Simulation summary

transition-state theory on r2SCAN+rVV10 predicts that the reaction Si2Cl6 → Si(SiCl3)Cl2* + Cl* at a full inhibitor layer of (dimethylamino)trimethylsilane (bound by SiMe3(NMe2) → SiC5H14N* + ½ H2; 2.0 per nm²) on clean W(110) surface (1.48 nm² cell, gas at 10 Pa) (remark: not checked against measurements; from a constrained structure, not a true saddle; other bonds change too; the inhibitors move aside, over an unknown barrier; the top may be a constrained point on the way into the layer; with estimated vibrations) has a log10 of the reverse rate constant in s⁻¹ (400 °C) of -18.9.
transition-state theory on optB88-vdW//r2SCAN+rVV10 predicts that the reaction RuO4 → RuO3* + O* at a full inhibitor layer of butyl(dimethylamino)dimethylsilane (bound by SiMe2(nBu)(NMe2) → SiC8H20N* + ½ H2; 1.9 per nm²), less one molecule per cell, on bare Ru(0001) (1.57 nm² cell, gas at 10 Pa) (remark: not checked against measurements; an unconfirmed saddle; its electronic state is in doubt; with estimated vibrations) has a log10 of the reverse rate constant in s⁻¹ (250 °C) of 11.2.
transition-state theory on optB88-vdW//r2SCAN+rVV10 predicts that the reaction Mo(NtBu)2(NMe2)2 → Mo(NtBu)2(NMe2)* + NMe2* (Mo(NtBu)2(NMe2)2 = bis(tert-butylimido)bis(dimethylamido)molybdenum) at a full inhibitor layer of ethanol (bound by EtOH → C2H5O* + ½ H2; 5.9 per nm²), less one molecule per cell, on clean Mo(110) surface (1.54 nm² cell, gas at 10 Pa) (remark: not checked against measurements; a lower path may exist; a product has no bond to the surface, and might desorb; from a constrained structure, not a true saddle; the inhibitors move aside, over an unknown barrier; the reference layer relaxed to a lower form; with estimated vibrations) has a log10 of the reverse rate constant in s⁻¹ (250 °C) of -2.4.
transition-state theory on r2SCAN+rVV10 gives the reaction MoO2Cl* + H2 → MoHO2* + HCl on TiN(111), with a full layer of O in the places of the next N, and H on one O in three, carrying the product of O-H* + MoO2Cl2 → O-MoO2Cl* + HCl (0.93 nm² cell, gas at 10 Pa) (remark: not checked against measurements; a structure isn't fully relaxed; with estimated vibrations) a log10 of the reverse rate constant in s⁻¹ (250 °C) of 9.6 and a log10 of the reaction probability per collision (250 °C) of -18.2.
transition-state theory on optB88-vdW//r2SCAN+rVV10 gives the reaction N-H* + GeCl4 → N-GeCl3* + HCl on a-Si3N4 slab terminated by NH2 (4.3 nm⁻²) and NH (4.3 nm⁻²) (1.16 nm² cell, gas at 10 Pa) (remark: r2SCAN+rVV10 missed its lab check on sticking probabilities; its edge-sharing tetrahedra may be unusually reactive; one patch of a glass that a learned potential made; the adsorbed by-product has given its proton to another atom; the slab has a lower form) a log10 of the reverse rate constant in s⁻¹ (250 °C) of 11.3.
transition-state theory on optB88-vdW//r2SCAN+rVV10 predicts that the reaction O-H* + MoCl5 → O-MoCl4* + HCl at a full inhibitor layer of butylphosphonic acid (bound by BuPO3H2 + OH* → PC4H10O3* + H2O; 3.3 per nm²), less one molecule per cell, on a-HfO2 with an OH site density of 6.7 sites/nm² (1.19 nm² cell, gas at 10 Pa) (remark: not checked against measurements; a product has no bond to the surface, and might desorb; from a constrained structure, not a true saddle; one patch of a glass that a learned potential made; with estimated vibrations) has a log10 of the reverse rate constant in s⁻¹ (400 °C) of 7.4.
transition-state theory on r2SCAN+rVV10 predicts that the reaction HfCl4 → HfCl3* + Cl* at a full inhibitor layer of butylamine (bound by BuNH2 → C4H10N* + ½ H2; 6.1 per nm²) on clean Cu(111) surface (1.48 nm² cell, gas at 10 Pa) (remark: not checked against measurements; a product has no bond to the surface, and might desorb; an inhibitor lifts off the surface, over an unknown barrier; from a constrained structure, not a true saddle; includes a rearrangement of the surface; the inhibitors move aside, over an unknown barrier; with estimated vibrations) has a log10 of the reverse rate constant in s⁻¹ (250 °C) of 1.1.
transition-state theory on optB88-vdW//r2SCAN+rVV10 predicts that the reaction RuEt(CO)2* + H2 → RuH(CO)2* + C2H6 on methylated amorphous SiO2 (a model of SiOCH), with 2.8 Si-CH3 and 1.4 OH per nm², carrying the product of O-H* + RuCpEt(CO)2 → O-RuEt(CO)2* + CpH (1.45 nm² cell, gas at 10 Pa) (remark: not checked against measurements; one patch of a glass that a learned potential made; the slab may have a lower form) has a log10 of the reverse rate constant in s⁻¹ (250 °C) of 4.0 and a log10 of the reaction probability per collision (250 °C) of -5.0.
transition-state theory on HSE06-D3(BJ)//r2SCAN+rVV10 predicts that the reaction F* + HfCl4 → Cl* + HfFCl3 on amorphous Al2O3 slab terminated by 7.2 F per nm² (1.11 nm² cell, gas at 10 Pa) (remark: r2SCAN+rVV10 missed its lab check on sticking probabilities; a higher saddle may lie on the way; a lower path may exist; one patch of a glass that a learned potential made; other bonds change too; the saddle may be that of another motion; the slab has a lower form; with estimated vibrations) has a log10 of the reverse rate constant in s⁻¹ (250 °C) of 4.6 and a log10 of the reaction probability per collision (250 °C) of -0.1.
transition-state theory on rev-vdW-DF2//r2SCAN+rVV10 gives the reaction O-[C3H9Si]* + HfCl4 → O-HfCl3* + [C3H9Si]Cl at a full inhibitor layer of (dimethylamino)trimethylsilane (bound by SiMe3(NMe2) + H* → SiC3H9* + C2H7N; 3.4 per nm²) on amorphous TiO2 with 4.1 OH per nm² (1.46 nm² cell, gas at 10 Pa) (remark: not checked against measurements; from a constrained structure, not a true saddle; includes a rearrangement of the surface; one patch of a glass that a learned potential made; the top may be a constrained point on the way into the layer; with estimated vibrations) a log10 of the reverse rate constant in s⁻¹ (250 °C) of 2.1.
transition-state theory on HSE06-D3(BJ)//r2SCAN+rVV10 predicts that the reaction Mo(NtBu)2(NMe2)* + H2 → MoH(NtBu)2* + HNMe2 on AlN(0001), with NH2 on three in four of the top Al atoms and NH3 on the rest, carrying the product of N-H* + Mo(NtBu)2(NMe2)2 → N-Mo(NtBu)2(NMe2)* + HNMe2 (1.00 nm² cell, gas at 10 Pa) (remark: not checked against measurements; the polar slab has an unscreened field; the precursor's own reaction is doubtful; the reference surface relaxed to a lower form) has a log10 of the reverse rate constant in s⁻¹ (250 °C) of -1.5, a Arrhenius activation energy of desorption of the gaseous product (250 °C) of 0.33 eV, a log10 of the rate constant of desorption of the gaseous product in s⁻¹ (250 °C) of 12.8 and a log10 of the reaction probability per collision (250 °C) of -19.0.